Crystal & Symmetry & Case & Functional & Remark & Electron affinity (EA) [eV] \\
\hline
PbMnBr4 & #10 & isolated sheet, 3 layers thick & HISS & - & 3.46 \\
(100)-oriented NaLiTe surface & #129 & 6.7-Å-thick slab & WC & - & 2.90 \\
(100)-oriented Na4InBr5 surface & #87 & 9.6-Å-thick slab & r2SCAN+D4 & - & 1.74 \\
Bi2Sb3GaTe9 & #8 & isolated sheet, 1-layer-thick film & PBEsol+D3 & doubtful & 4.50 \\
Al5NP3As & Imm2 & (100) surface, 5.6 Å film & rMS-RPBEl & - & 4.93 \\
(001)-oriented CsC2N5 surface & #15 & 9.0-Å-thick slab & DFT-HSE06 & - & 1.44 \\
(100)-oriented K2CdSnS4 surface & #5 & 7.1-Å-thick slab & r2SCAN+D3(BJ) & - & 3.58 \\
In4Se3S & - & sheet & PBEsol+D3(BJ) & doubtful & 4.56 \\
(010)-oriented K2HgCl4 surface & #12 & 6.2-Å-thick slab & WC & - & 3.36 \\
(100)-oriented Li2HgSiSe4 surface & #121 & 11.4-Å-thick slab & DFT-HSE06 & - & 3.53 \\
YZnPS & - & isolated sheet & r2SCAN+D3(BJ) & - & 5.02 \\
ordered MoS0.5SeTe0.5 & #8 & isolated sheet, 2 layers thick & DFT-PBEsol & doubtful & 4.17 \\